1. GaCuNiLa (R3m), under uniaxial strain of +3% in the [1-100] direction, other dimensions fixed: r2SCAN+rVV10 calculated band gap 0.00 eV
2. Sn5S2Te3 (Cm), biaxial ε∥ = +1%, (001) plane: DFT (PBEsol) calculated band gap 0.00 eV
3. KCsPH (P3m1): rSCAN calculated band gap 1.21 eV
4. Zn4SSe2Te (Pmm2): HSE06 hybrid DFT calculated band gap 1.90 eV
5. Sc2CuLiSe4 (I-42m): HSE06 hybrid DFT calculated band gap 2.65 eV
6. Si2CGe (I-42d), -2.25% biaxial (001) strain at constant perpendicular cell length: HSE06 hybrid DFT calculated band gap 1.26 eV
7. MgZrSi (P-6m2): AM05 (remark: doubtful: it relaxed to a cell whose proportions differ from the given one's by over 8%) calculated band gap 0.00 eV
8. Ag3BaGe (I4mm), with the lattice vectors of BaAg3Pb: DFT (PBEsol) calculated band gap 0.00 eV
9. Ni3PdSi4 (Amm2), biaxial ε∥ = -2%, (100) plane: HSE12s calculated band gap 0.00 eV
10. La2OS2 (Ibam): HSE06 hybrid DFT calculated band gap 1.89 eV
11. VHf2NbC4 (Cmmm): HSE12s calculated band gap 0.00 eV
12. tribarium silicate (P-43m): HSE06 hybrid DFT calculated band gap 4.43 eV
13. Zn4SSe3 (Cm), -1% biaxial strain in the (001) plane: B1WC calculated band gap 2.39 eV
14. AlScBi2O6 (R3), biaxial ε∥ = -0.75%, (0001) plane: r2SCAN+D3(BJ) calculated band gap 3.46 eV
15. Bi2S2ICl (Pm): SOGGA calculated band gap 1.57 eV
16. PdMgF6 (R-3), on the lattice of PdZnF6: evGW0@r2SCAN calculated band gap 6.28 eV